Simulation summary

DFT (PBEsol) run on Al₂Ta₂Hf, film, in (100) orientation,, thickness ≈ 11 Å, indices referred to the ordered cell finished: work function Φ = 4.21 eV
DFT (PBEsol) run on PdZrSb (001) (Pnma), d_slab = 11.9 Å finished: work function Φ = 3.81 eV
hybrid DFT (HSE06) run on Al₈In (100) (I4/mmm), d_slab = 17.6 Å finished: work function Φ = 4.11 eV
TM run on MoSi₂ (molybdenum disilicide), film, in (101) orientation,, thickness of about 12 Å, with substitution of the outermost Si by Ge finished: work function Φ = 4.88 eV
r2SCAN+SOC run on RhLaGe (110) (C2/m), d_slab = 8.2 Å finished: work function Φ = 4.05 eV
vdW-DF-C09 run on AuV₈ (101) (I4/mmm), d_slab = 11.6 Å finished: work function Φ = 3.39 eV
MS-B86bl run on VNb₂C₂, film, in (001) orientation,, thickness: approx. 11 Å, indexing: ordered cell, substitution: Cr for outermost V finished: work function Φ = 3.63 eV
DFT (r2SCAN) run on ordered MgZr₀.₅Ti₀.₅, film, in (110) orientation,, thickness of about 8 Å, with substitution of the outermost Mg by Zn finished: work function Φ = 3.62 eV
DFT (PBEsol) run on AlIr₈ (001) (I4/mmm), d_slab = 3.8 Å finished: work function Φ = 5.51 eV
DFT (r2SCAN) run on ZrLaSi (100) (P4/nmm), d_slab = 8.5 Å finished: work function Φ = 2.95 eV
DFT (r2SCAN) run on SnRuVTi (110) (F4̄3m), d_slab = 6.7 Å finished: work function Φ = 4.32 eV
DFT (PBEsol) run on TlCo₂Se₂ (101) (I4/mmm), d_slab = 3.6 Å finished: work function Φ = 4.46 eV